[PET-MAD-S 1.6 (machine-learned potential)] ZnAlGaSe2STe in P1: formation energy = -0.83 eV per atom
[r2SCAN+SOC] AgTe2S in Cm: formation energy = 0.03 eV per atom
[vdW-DF-cx] Ga2Al2N3As in Cmm2 (remark: doubtful: it includes the strain energy of another functional's geometry): formation energy = -0.68 eV per atom
[DFT-LDA] Sr2Cu2In in Immm (remark: doubtful: it includes the strain energy of another functional's geometry): formation energy = -0.16 eV per atom
[r2SCAN+D3(BJ)-ATM] In4GaN2Sb3 in R3m: formation energy = 0.13 eV per atom
[rVV10] SnMo4S3Se7 in P3m1: formation energy = -0.37 eV per atom
[hybrid DFT (HSE06)] Mg2LaPt2 in I4/mmm: formation energy = -1.00 eV per atom
[BEEF-vdW] RbCl2 in C2/m: formation energy = -1.48 eV per atom
[DFT (PBEsol)] Sc2TiGeO7 in Cm: formation energy = -3.01 eV per atom
[DFT (PBEsol)] PbSn3Se4 in Cmmm: formation energy = -0.47 eV per atom
[SevenNet-l3i5 (machine-learned potential)] MgMo2Rh3 in P4/mmm: formation energy = -0.28 eV per atom
[MACE-MPA-0 (machine-learned potential)] Mg6PbO8 in Fm-3m: formation energy = -2.37 eV per atom
[hybrid DFT (HSE06)] BaSr2Mg2As4 in C2/m: formation energy = -1.10 eV per atom
[r2SCAN+rVV10] WCo4Al3 in I4/mmm: formation energy = -0.40 eV per atom
[WC] BeHgZn2S4 in I-42m: formation energy = -0.73 eV per atom
[SevenNet-0 (machine-learned potential)] Cr2Ni3AuPd2 in Fmmm: formation energy = 0.04 eV per atom